DFT results

ωB97X-D3(BJ) predicts that gaseous GeCl2(NMe3) (name: dichloro(trimethylamine)germanium) has a Ge-Cl distance (center to ligand) of 2.236 Å, a Ge-N distance of 2.175 Å, a Cl-Ge-Cl angle of 99 degrees and a Cl-Ge-N angle of 92 degrees. r2SCAN ΔSCF on r2SCAN+rVV10 geometries gives an F atom (bonded to Si of the surface) of reacted WF6 (split into F5W (on Si) and F (on Si)) on bare (010) surface of NiSi (space group Pnma, b < a and b < c) (surface concentration Γ = 0.89 nm⁻²) (remark: its lab check passed, but had no case like this; the thin slab distorts; the surface is metastable, as it has a lower form; other products may be lower) a core-level F 1s binding energy (from the Fermi level, calibrated to one measured line) of 684.99 eV. r2SCAN-D4//ωB97X-D3(BJ) gives the reactant complex of the gas-phase addition Mo((CH3)3CN)2(N(CH3)2)2 + H2O → Mo((CH3)3CNH)((CH3)3CN)(N(CH3)2)2(OH) (spin-zero state) (remark: not checked against measurements) an enthalpy at 298 K relative to the separated reactants of -24.9 kJ/mol. r2SCAN with HSE06 band edges + a hydrogenic model with r2SCAN's band mass predicts that aluminum at an interstitial site in WO3 (tungsten trioxide) [P21/c] (growth conditions chosen to minimise the dopant's formation energy, Al chemical potential -4.81 eV referenced to the element) (remark: a lower state may be missing; not checked against measurements) has a formation energy with Fermi level at valence band top (charge +2) of -3.71 eV, a formation energy with Fermi level at valence band top (charge +1) of -0.65 eV and a formation energy with Fermi level at valence band top (charge 0) of 2.44 eV. r2SCAN+rVV10 gives the band of the rock of SiH2 bonded to Cl and O (mixed with the twist of SiH2 bonded to Cl and O; one mode per cell) at the reacting site after the step O-H* + SiH2Cl2 → O-SiH2Cl* + HCl on hydroxylated α-Al2O3(0001), with 15.3 bridging OH per nm² (1.4 nm² cell) (remark: the product may have lower forms) a share of the named motion in the band of 47 %. r2SCAN+rVV10//rev-vdW-DF2 predicts that the elementary step SiH3OH* + * → SiH2OH* + H* on Mo3Si(110) with Si termination (remark: the same calculation in rev-vdW-DF2 missed its lab check; no saddle was found on the path) has an energy of the proposed path's top above the adsorbed reactant of 0.24 eV and an energy of the proposed path's top relative to the gas-phase reactant of -1.48 eV. r2SCAN gives the nearest metal to an H on metal at an O vacancy holding one H (charge +1) in amorphous InGaZnO_x (In/Ga/Zn molar ratio 5/1/6) (remark: such values missed their lab check; a learned potential made the glass) a size of the quadrupole coupling C_Q of ⁷¹Ga (mean over 4 sites where that is Ga) of 14.8 MHz, a size of the quadrupole coupling C_Q of ⁷¹Ga (lowest of 4 sites where that is Ga) of 13.5 MHz, a size of the quadrupole coupling C_Q of ⁷¹Ga (highest of 4 sites where that is Ga) of 16.5 MHz and a scatter (1σ) of the size of the quadrupole coupling C_Q of ⁷¹Ga (over 4 sites where that is Ga) of 1.4 MHz. ωB97M-V//r2SCAN+rVV10 predicts that the reaction N-H* + MoO2Cl2 → N-MoOCl2(OH)* on AlN(0001), with NH2 on three in four of the top Al atoms and NH3 on the rest (1.00 nm² cell) (remark: r2SCAN+rVV10 missed its lab check on barriers; a higher saddle may lie on the way; includes a surface proton's move; other bonds change too; the polar slab has an unscreened field) has an activation barrier (from the adsorbed state) of 0.53 eV. CCSD(T)//ωB97X-D3(BJ) gives electron-induced heterolytic cleavage of gas-phase BiCl into the Bi cation and the Cl anion (remark: not checked against measurements; an atom's spin-orbit lowering may be too small) a thermochemical threshold energy at 0 K of 6.71 eV. r2SCAN-D4//ωB97X-D3(BJ) gives the gas-phase dissociative electron attachment e⁻ + AlH2(NEtMe2) → AlH(NEtMe2) + H⁻ (remark: not checked against measurements) a thermochemical threshold energy at 0 K of 2.05 eV. B3LYP-D4/C-PCM gives the second transition state in the aqueous cleavage of the Al-N bond of Al(OH)2(H2O)-NHAl(OH)2(H2O) (a cluster model of AlN) by HF2⁻ with NH4⁺ (3 further explicit waters, etchant at 1 mol/L, its parts already together, a path on which the metal first binds the new group; at this point: Al-F forms) a Al-N distance (bond to the leaving group) of 1.968 Å, a magnitude of the imaginary frequency of 112 cm-1, a Al-F distance (forming bond) of 2.696 Å and an angle between the forming bond and the bond to the leaving group of 78 degrees. r2SCAN predicts that Al at the Cu(111)/TiN(111) coincidence interface with Ti-terminated TiN (solute replacing the most compressed Cu atom, one per 0.66 nm², 4:3 surface-cell coincidence, 30° rotation, strain on TiN -2.4% and -2.4%) (remark: not checked against measurements; an idealized interface, with no sites tried inside the TiN) has a segregation energy from a substitutional site in bulk Cu (negative if bound) of 0.00 eV.